DFT results

[HSE06 on r²SCAN geometries] an extra Ag atom in organosilicate glass (SiCOH) with two methyl groups to three Si, charge +2, Fermi level at mid-gap, mean over cells' lowest sites (remark: not checked against measurements; the glass is a bond-switching model; this method may prefer other sites): solution energy referenced to the isolated Ag atom = 3.39 eV
[RPBE on r²SCAN geometries] iridium monosilicide (Pnma, orthorhombic), Nb at the Ir position (NbIr) (remark: not checked against measurements): heat of solution of niobium (references: bulk Nb and bulk Ir) = 0.74 eV
[PBEsol on r²SCAN geometries] additional phosphorus atom in the amorphous Ta40W35Si25 matrix, relaxed from the largest voids, mean over sites (remark: not checked against measurements; a learned potential made the glass; the glass settled further at some sites): dissolution energy relative to bulk P = -0.82 eV
[RPBE on r²SCAN geometries] ruthenium monosilicide (Pm-3m, cubic), Cr at the Si position (CrSi), rich limits set by the pure elements or spontaneous vacancies, ignoring other compounds (remark: not checked against measurements): dissolution energy of Cr from bulk Cr (Ru-rich) = 0.39 eV, dissolution energy of Cr from bulk Cr (Si-rich) = 0.86 eV
[PBEsol on r²SCAN geometries] dinickel silicide (Pnma, orthorhombic), Ir at the Si position (IrSi), rich limits set by the pure elements or spontaneous vacancies, ignoring other compounds (remark: not checked against measurements): dissolution energy of Ir from bulk Ir (Ni-rich) = 1.00 eV, dissolution energy of Ir from bulk Ir (Si-rich) = 2.88 eV
[DFT-r2SCAN] additional tungsten atom in the amorphous TiO2 matrix, charge +4, Fermi level at mid-gap, mean over cells' lowest sites (remark: not checked against measurements; a learned potential made the glass; charge or spin leaves the guest in some cells): dissolution energy relative to bulk W = -3.97 eV, solution energy referenced to the isolated W atom = -11.90 eV
[PBEsol on r²SCAN geometries] tungsten carbide (P-6m2, hexagonal), Ga at the W position (GaW) (remark: not checked against measurements): heat of solution of gallium (references: bulk Ga and bulk W) = 4.79 eV
[optB86b-vdW on r²SCAN geometries] niobium disilicide (P6222, hexagonal), Ga at the Si position (GaSi) (remark: not checked against measurements): heat of solution of gallium (references: bulk Ga and bulk Si) = 0.40 eV